DFT results

compound & space group & theory & shear modulus [GPa] & Young's modulus [GPa] \\
\hline
ZnZrNb$_2$O$_8$ (zinc zirconium niobium oxide) & #15 & r²SCAN & 58 & 152 \\